DFT results

Within hybrid DFT (HSE06), Ir3MoTi4 in I4/mmm is found to have a density of states within about 0.2 eV of the Fermi level of 0.419 states/eV per atom.
The (111) face of NbRb2Cl6 in Fm-3m (17.2 Å slab) was studied in DFT (r2SCAN), where its surface energy equals 0.09 J/m2.